Simulation summary

Task: estimate the DFT (PBEsol) result for BeCd4S5 (space group I-4).
Answer: elastic constant C33 87.77 GPa, elastic constant C44 32.23 GPa, highest zone-centre vibration of the computed cell 500.1 cm⁻¹, Poisson's ratio (Hill average) 0.346, longitudinal speed of sound in a polycrystal 4.589 km/s and transverse speed of sound in a polycrystal 2.226 km/s

Q: What does r2SCAN meta-GGA give for HfTe$_4$ (space group P4/mcc)?
A: The elastic constant C33 is 77.61 GPa, the elastic constant C44 is 15.00 GPa, the Poisson's ratio (Hill average) is 0.182, the longitudinal speed of sound in a polycrystal is 2.935 km/s, the transverse speed of sound in a polycrystal is 1.830 km/s and the elastic Debye temperature is 188.3 K.